{"formula": "CdHgZnTe3", "sg": "P3m1", "case": "(11-20) surface, 9.0 Å film", "xc": "r²SCAN", "electron affinity [eV]": 3.87}
{"formula": "Sr3Pd2Sn3(010) slab", "sg": "C2/m", "case": "film 9.3 angstroms in thickness", "xc": "GGA-PBEsol", "mean distance to the nearest neighbour [Å]": 2.869, "distance between the film's outermost nuclei [Å]": 7.524, "shortest distance between two atoms [Å]": 2.622}
{"formula": "CdSn2O2Br2", "case": "sheet", "xc": "GGA-PBEsol", "electron affinity [eV]": 3.35}
{"formula": "In4Sb3Se", "sg": "I-42m", "xc": "r²SCAN", "density of states within about 0.4 eV of the Fermi level [states/eV per atom]": 0.290}
{"formula": "Ir2Co5(001) slab", "sg": "C2/m", "case": "film 16.8 angstroms in thickness", "xc": "r²SCAN", "surface energy [J/m²]": 2.47}
{"formula": "LaBiO4", "case": "(001) surface slab, ~10 Å thick, indexed on the ordered crystal's axes, outermost O replaced by Se", "xc": "HSE", "electron affinity [eV]": 5.34}
{"formula": "Mn2Co4Ga2C(101) slab", "sg": "I4/mmm", "case": "film 16.8 angstroms in thickness", "xc": "r²SCAN", "remark": "doubtful", "work function [eV]": 4.36}
{"formula": "IrPt3Sb8(0001) slab", "sg": "R-3", "case": "film 11.2 angstroms in thickness", "xc": "GGA-PBEsol", "surface energy [J/m²]": 1.14}
{"formula": "Li2MnBr4", "sg": "Cmmm", "case": "Br-site Cl (5-fold site), substitution level 1/16", "xc": "PBEsol+DMFT", "largest lasting moment of a d shell in the paramagnet [μB]": 4.871, "largest instantaneous moment of a d shell [μB]": 4.883}
{"formula": "Sc2AsSb", "sg": "P4/mmm", "case": "As-site Se, substitution level 1/8", "xc": "r²SCAN", "substitution energy [eV]": -1.04}
{"formula": "CsIrS2", "sg": "P63/mmc", "case": "neutral S vacancy, 32-atom supercell, elemental reference states", "xc": "DFT-LDA", "remark": "doubtful: it includes the strain energy of another functional's geometry", "formation energy [eV]": 3.89}
{"formula": "VFe4Ga3", "sg": "I4/mmm", "case": "Ga-site Zn (site 2 of 2), substitution level 1/15", "xc": "SevenNet-l3i5 (machine-learned potential)", "substitution energy [eV]": 0.40}
{"formula": "Au2Al", "case": "(001) surface slab, roughly 11 angstroms thick", "xc": "DFT-LDA", "density of states within about 0.2 eV of the Fermi level [states/eV per atom]": 0.306}
{"formula": "Hf3Pd2NiGaAl2(010) slab", "sg": "Amm2", "case": "film 6.1 angstroms in thickness", "xc": "r²SCAN", "work function [eV]": 4.04}
{"formula": "MnGe4Se5", "sg": "I4", "case": "(100) surface, 8.7 Å film", "xc": "optPBE-vdW", "electron affinity [eV]": 3.97}
{"formula": "PbSn4S5(100) slab", "sg": "I4", "case": "film 9.1 angstroms in thickness", "xc": "HSE", "remark": "doubtful: the cells may differ in a second way, such as a distortion that only some of them made, so their differences needn't come from the stated change", "calculated band gap [eV]": 1.69}